Se substituting for Al in ScAlO3 perovskite in Pnma (1 in 8) was studied in vdW-DF2, where its calculated HOMO-LUMO energy gap ΔEHL equals 0.368 eV.
Within LDA, the RuPdGa2(110) surface in Fm-3m, cubic (10.7-Å-thick slab) is found to have a calculated VBM–CBM gap of 0.0 eV.
Platinum at the nickel position (Pt(Ni)) in Fe3Ni in Pm-3n, cubic (Pt doping level: 25%) was studied in PBEsol, where its DOS within ~0.4 eV of EF equals 1.017 states/eV per atom, its DOS spin polarization near EF equals -40.06 %, its total magnetization of the cell equals 33.04 μB and its maximum site-projected spin moment equals 2.530 μB.
Within r2SCAN, a (11-20) slab of TiMoC (t ≈ 8 Å, outermost Ti atoms replaced with Al) is found to have a work function Φ of 4.1 eV.
In4Bi in C2/m was studied in PBEsol, where its lattice parameter a equals 9.998 Å, its lattice parameter b equals 4.678 Å, its cell parameter along the c axis equals 7.239 Å, its D_calc equals 8.220 g/cm^3, its mean nearest-neighbour distance equals 3.197 Å and its interaxial angle β in the conventional cell equals 127.1 °.
Within LDA (VWN), a (001) slab of ErTiGe (t ≈ 8 Å, outermost Er atoms replaced with Gd) is found to have a DOS within ~0.2 eV of EF of 0.844 states/eV per atom, a DOS spin polarization near EF of 11.06 % and a maximum site-projected spin moment of 6.941 μB.
Within PET-OMat-S (machine-learned potential), MgZn3In4As4Se4 in R3m, rhombohedral is found to have a formation energy from the elements of -0.5 eV/atom.
Zr3PdNi3P4 in Pm, monoclinic was studied in optPBE-vdW, where its DOS within ~0.4 eV of EF equals 0.364 states/eV per atom.
Within HSE06, a neutral carbon-on-cadmium antisite (C(Cd)) in CdCoC2O6 in R-3, rhombohedral (40 atoms per supercell) is found to have an average outward breathing displacement of the defect's nearest neighbours of -0.057 Å and a maximum displacement of a host atom from its unrelaxed position of 0.759 Å.
Within r2SCAN, palladium at the rhodium position (Pd(Rh)) (site 1 of 2) in La8Rh5Co in I-4, tetragonal (1/10 substitution) is found to have a lattice parameter a of 8.946 Å, a cell parameter along the c axis of 9.010 Å, an average distance from the dopant site to its 4 nearest neighbors of 2.917 Å and a relative change in volume per atom of 0.612 %.
Within PBEsol, the Nb5Se4(001) surface in I4/m, tetragonal (3.4-Å-thick slab) is found to have a work function Φ of 3.9 eV.
the NaAg2TlSe2(11-20) surface in P-3m1, trigonal (11.1-Å-thick slab) was studied in SCAN (remark: doubtful: it includes the strain energy of another functional's geometry), where its surface energy per unit area equals 0.4 J/m2.
A freestanding sheet of HfTiVSe6 in Cm, monoclinic (2-layer stack) was studied in rVV10, where its work function Φ equals 5.6 eV.
Within TASK, a freestanding sheet of PtS2 in R-3m, rhombohedral (thickness 1 layer) is found to have an electron affinity χ of 4.3 eV.
A neutral iron vacancy (V(Fe)) (site 2 of 2) in HfFe6Zn6 in C2/m, monoclinic (26 atoms per supercell) was studied in HISS, where its DOS within ~0.4 eV of EF equals 0.308 states/eV per atom, its DOS spin polarization near EF equals 4.91 %, its total magnetization of the cell equals 29.26 μB and its maximum site-projected spin moment equals 3.164 μB.
Within r2SCAN, Cd5S3Te2 in Cm is found to have a lattice parameter a of 14.40 Å, a lattice parameter b of 4.360 Å and a cell parameter along the c axis of 10.65 Å.